Simulation summary

| Formula | Symmetry | System | Method | Remark | Result |
|---|---|---|---|---|---|
| ZrSi₂ | Cmcm, #63 | complex of one Si atom on an Zr site and one Zr vacancy | RPBE + transition-state theory with r²SCAN vibrations | the same calculation in r2SCAN missed its lab check on diffusion in compounds; a lower path may exist | base-10 logarithm of the b-axis defect diffusivity in cm²/s at 300 °C -40.7 |
| Al₃Zr | I4/mmm, #139 | Zrᵢ center, ZrAl3 prototype, tI16 | r²SCAN + transition-state theory with r²SCAN vibrations | this method missed its lab check on diffusion in compounds; its lowest form is Zr on Al's site plus Al interstitial | log₁₀(Dd / cm² s⁻¹) of the defect itself at 300 °C, perpendicular to the c axis -18.1 |